DFT results

Task: estimate the GGA-PBEsol result for S diffusion along the Σ7(321)[-111] STGB in fcc Cu (remark: the same calculation in r2SCAN missed its lab check).
Answer: relative stability of substitutional S (energy above the lowest-energy S state there) 0.00 eV, energy of the S_Cu–V_Cu pair relative to the most stable S state there 0.33 eV and excess energy of interstitial or interstitialcy S over the most favorable S state there 0.49 eV